cobalt diarsenide (Pbca, no. 61) by r2SCAN meta-GGA → m<sub>e</sub>* along a 1.0 mₑ, electron effective mass along b 1.2 mₑ, electron effective mass along c 3.4 mₑ
Ba<sub>2</sub>SrCr<sub>2</sub>O<sub>6</sub> (I4/mmm, no. 139) by r2SCAN+U → m<sub>e</sub>* in the ab plane 0.56 mₑ